[rVV10] HfTaSe [P4/nmm], neutral Hf monovacancy, 24-atom cell, μi = μi(pure element): defect formation enthalpy ΔHf = 2.43 eV